DFT results

When a niobium-on-hafnium substitution next to an oxygen vacancy in baddeleyite-type hafnium oxide (charge +2, spin 1/2, on the O site with 3 Hf at a mean 2.08 Å, about C1 symmetry, nucleus: Hf with 7 O at 2.04 to 2.30 Å, 3.48 Å from the atom with the most spin) is calculated with DD-PBE0 on HSE06 geometries (remark: hardly checked against measurements for such a metal; the isotropic part lacks core polarization), the isotropic hyperfine coupling constant of ¹⁷⁷Hf is 20.2 MHz and the dipolar ¹⁷⁷Hf hyperfine coupling constant T (A∥ = a$_{iso}$ + 2T) is 0.86 MHz.
When an aluminum-on-silicon substitution next to a fluorine-on-oxygen substitution in hafnon (hafnium silicate) (charge -1, spin 1/2, about Cs symmetry, nucleus: Hf with 7 O at 2.14 to 2.32 Å and 1 F at 2.23 Å, with the most spin) is calculated with r2SCAN on HSE06 geometries (remark: hardly checked against measurements for such a metal; this charge is never the stable one; the orbital term is left out, and may be large; the isotropic part lacks core polarization), the isotropic hyperfine coupling constant of ¹⁷⁷Hf is -132 MHz and the dipolar ¹⁷⁷Hf hyperfine coupling constant T (A∥ = a$_{iso}$ + 2T) is -14.7 MHz.
When W on Hf's site next to Y on Zr's site in HfZrO4 (space group Pc) (polar orthorhombic phase, Hf and Zr in alternate (001) planes, charge -1, spin 1, about C1 symmetry, nucleus: Hf with 7 O at 2.05 to 2.24 Å, 3.52 Å from the atom with the most spin) is calculated with HSE06 (remark: hardly checked against measurements for such a metal; the isotropic part lacks core polarization), the isotropic hyperfine coupling constant of ¹⁷⁷Hf is 5.49 MHz and the dipolar ¹⁷⁷Hf hyperfine coupling constant T (A∥ = a$_{iso}$ + 2T) is 0.31 MHz.